{"compound": "Y5RuIr2", "space_group": "Pbam", "method": "r²SCAN", "reflectance at a wavelength of 450 nm [%]": 54, "reflectance at a wavelength of 550 nm [%]": 52, "reflectance at a wavelength of 633 nm [%]": 52, "reflectance at a wavelength of 650 nm [%]": 52}
{"compound": "Ta5Nb7", "space_group": "Cmmm", "method": "r²SCAN", "reflectance at a wavelength of 450 nm [%]": 51, "reflectance at a wavelength of 550 nm [%]": 46, "reflectance at a wavelength of 633 nm [%]": 50, "reflectance at a wavelength of 650 nm [%]": 53}
{"compound": "ScAgGa2", "space_group": "P4/mmm", "method": "r²SCAN", "reflectance at a wavelength of 450 nm [%]": 56, "reflectance at a wavelength of 550 nm [%]": 58, "reflectance at a wavelength of 633 nm [%]": 58, "reflectance at a wavelength of 650 nm [%]": 58}
{"compound": "BaMg2CoGa", "space_group": "P4/mmm", "method": "r²SCAN", "reflectance at a wavelength of 450 nm [%]": 50, "reflectance at a wavelength of 550 nm [%]": 45, "reflectance at a wavelength of 633 nm [%]": 47, "reflectance at a wavelength of 650 nm [%]": 47}
{"compound": "La2Ge5", "space_group": "Cmmm", "method": "r²SCAN", "reflectance at a wavelength of 450 nm [%]": 53, "reflectance at a wavelength of 550 nm [%]": 54, "reflectance at a wavelength of 633 nm [%]": 55, "reflectance at a wavelength of 650 nm [%]": 55}
{"compound": "Pd8In2Se", "space_group": "Immm", "method": "r²SCAN", "reflectance at a wavelength of 450 nm [%]": 51, "reflectance at a wavelength of 550 nm [%]": 57, "reflectance at a wavelength of 633 nm [%]": 61, "reflectance at a wavelength of 650 nm [%]": 61}
{"compound": "FePdO4", "space_group": "I4_1md", "method": "r2SCAN+U", "reflectance at a wavelength of 450 nm [%]": 38, "reflectance at a wavelength of 550 nm [%]": 36, "reflectance at a wavelength of 633 nm [%]": 36, "reflectance at a wavelength of 650 nm [%]": 36}
{"compound": "SrMg6Ag2", "space_group": "P4/mmm", "method": "r²SCAN", "reflectance at a wavelength of 450 nm [%]": 85, "reflectance at a wavelength of 550 nm [%]": 81, "reflectance at a wavelength of 633 nm [%]": 80, "reflectance at a wavelength of 650 nm [%]": 80}
{"compound": "La2ZnGa", "space_group": "Fm-3m", "method": "r²SCAN", "reflectance at a wavelength of 450 nm [%]": 62, "reflectance at a wavelength of 550 nm [%]": 62, "reflectance at a wavelength of 633 nm [%]": 59, "reflectance at a wavelength of 650 nm [%]": 60}
{"compound": "Sr2Zn4In3Sn", "space_group": "P-4m2", "method": "r²SCAN", "reflectance at a wavelength of 450 nm [%]": 56, "reflectance at a wavelength of 550 nm [%]": 56, "reflectance at a wavelength of 633 nm [%]": 59, "reflectance at a wavelength of 650 nm [%]": 58}
{"compound": "Sr2IrSn6", "space_group": "Amm2", "method": "r²SCAN", "reflectance at a wavelength of 450 nm [%]": 45, "reflectance at a wavelength of 550 nm [%]": 49, "reflectance at a wavelength of 633 nm [%]": 54, "reflectance at a wavelength of 650 nm [%]": 55}
{"compound": "CoCu", "space_group": "R-3m", "method": "r²SCAN", "reflectance at a wavelength of 450 nm [%]": 60, "reflectance at a wavelength of 550 nm [%]": 67, "reflectance at a wavelength of 633 nm [%]": 68, "reflectance at a wavelength of 650 nm [%]": 69}
{"compound": "SrRhBi", "space_group": "P2_1/m", "method": "r2SCAN+rVV10", "reflectance at a wavelength of 450 nm [%]": 40, "reflectance at a wavelength of 550 nm [%]": 48, "reflectance at a wavelength of 633 nm [%]": 49, "reflectance at a wavelength of 650 nm [%]": 49}
{"compound": "AuNbSe2", "space_group": "P63/mmc", "method": "r²SCAN", "reflectance at a wavelength of 450 nm [%]": 37, "reflectance at a wavelength of 550 nm [%]": 33, "reflectance at a wavelength of 633 nm [%]": 36, "reflectance at a wavelength of 650 nm [%]": 37}
{"compound": "Sr2YPtO6", "space_group": "Fm-3m", "method": "r²SCAN", "reflectance at a wavelength of 450 nm [%]": 12, "reflectance at a wavelength of 550 nm [%]": 10, "reflectance at a wavelength of 633 nm [%]": 12, "reflectance at a wavelength of 650 nm [%]": 12}
{"compound": "Zr5SnSb2", "space_group": "I4/mcm", "method": "r²SCAN", "reflectance at a wavelength of 450 nm [%]": 40, "reflectance at a wavelength of 550 nm [%]": 44, "reflectance at a wavelength of 633 nm [%]": 49, "reflectance at a wavelength of 650 nm [%]": 50}